Compound	Symmetry	Case	Theory	Remark	Result	experimental value
hafnium tin oxide HfSnO4	Cmmm, orthorhombic	-	hybrid DFT (HSE06)	-	theoretical smallest direct gap 4.048 eV	-
bismuth triiodide	-	sheet	DFT (PBEsol)	-	lowest optical phonon at the zone centre (negative if imaginary) 27.11 cm⁻¹	-
ordered TiSi0.5Ge0.5	Pmmm, orthorhombic	at 5 GPa	PET-MAD-S 1.6 (machine-learned potential)	-	volume 14.6 Å³/atom	-
GeHfO4	P2_1, monoclinic	-	DFT (PBE)	-	density 3.410 g/cm³; mean distance to the nearest neighbour 1.782 Å; lattice constant a 6.008 Å; lattice constant b 9.801 Å; lattice constant c 6.014 Å; β of the conventional cell 119.9 °	-
InGa3Te2Se2	P3m1	+2% biaxial strain in the (0001) plane, other dimensions held	PBE+D3(BJ)	-	mean distance to the nearest neighbour 2.598 Å; shortest distance from Ga to its first shell of neighbours 2.459 Å; longest distance from Ga to its first shell of neighbours 2.685 Å	-
zirconium tin sulfide ZrSnS4	-	sheet	DFT (PBEsol)	-	energy of formation -0.94 eV/atom	-
B2AsSb	P3m1, trigonal	-	r²SCAN+rVV10	-	volume 15.8 Å³/atom	-
ordered Ge0.75Si0.25	P-6m2, hexagonal	-	hybrid DFT (HSE06)	-	theoretical band gap 0.81 eV	-
purple plague (AuAl2)	Fm-3m	-	DFT (PBE)	-	density of states within about 0.2 eV of the Fermi level 0.306 states/eV per atom; mean Fermi velocity 10.88 10⁵ m/s	-
intermetallic Fe2Co3Ni3	Pmmm, orthorhombic	-	PET-OMat-S (machine-learned potential)	without LO-TO splitting	top optical phonon 276 cm-1	-
rock-salt titanium nitride	Fm-3m, cubic	+1% uniaxial strain along [111]	MEAM (force field)	-	energy relative to the unstrained cell 1.149 meV/atom; uniaxial stress, positive in tension 3.893 GPa	-
sodium silver chloride NaAgCl2	P4/mmm, tetragonal	+2.4% biaxial strain in the (110) plane	GW (G₀W₀@PBE)	-	theoretical band gap 2.91 eV	-
rock-salt lanthanum monotelluride	Fm-3m, cubic	-1.5% biaxial strain in the (110) plane	DFT (PBE)	-	density of states within about 0.2 eV of the Fermi level 0.710 states/eV per atom; mean Fermi velocity 6.197 10⁵ m/s	-
SnSi5Ge6	Cm, monoclinic	+1% uniaxial strain along [010], other dimensions held	MACE-MPA-0 (machine-learned potential)	-	energy relative to the unstrained cell 0.832 meV/atom; uniaxial stress, positive in tension 1.161 GPa	-
HfZr2TiN4	Cm	-	DFT (PBE)	-	volume 11.4 Å³/atom	-
barium strontium titanium oxide Ba2SrTi3O9	Cm, monoclinic	+1% biaxial strain in the (001) plane, other dimensions held	PBE+U	-	mean electron mass 0.73 m_e	-
chlorargyrite (silver chloride)	-	+3% shear strain between [001] and [110]	DFT (PBE)	-	mean electron mass 0.27 m_e	unstrained AgCl (Fm-3m): electron mass 0.43 m_e (polaron)
tungsten rhenium selenide WReSe4	P-6m2, hexagonal	-	DFT (LDA)	doubtful: it includes the strain energy of another functional's geometry	energy of formation -0.34 eV/atom	-
Co3NiFe8	Pm-3m	-	SCAN	-	density of states within about 0.4 eV of the Fermi level 0.669 states/eV per atom; spin polarisation near the Fermi level -57.84 %; largest spin moment on one atom 2.941 μB	-
TaSbO5	Pm, monoclinic	+1.6% biaxial strain in the (100) plane, other dimensions held	DFT (LDA)	-	mean electron mass 0.47 m_e	-
thorium phosphide ThP2	P4/nmm, tetragonal	-	MACE-MPA-0 (machine-learned potential)	-	energy of formation -1.06 eV/atom	-
Ga2Al4AsPSb4	P3m1	-	PET-OMAD-S+D3(BJ) (machine-learned potential)	-	energy of formation -0.13 eV/atom	-
Bi2ScAlO6	P4/mmm	at 10 GPa	DFT (PBEsol)	-	volume 11.2 Å³/atom	-
intermetallic Li2CdSnGa2	R3m, rhombohedral	-	MACE-MPA-0 (machine-learned potential)	-	lowest optical phonon at the zone centre (negative if imaginary) 45.51 cm⁻¹	-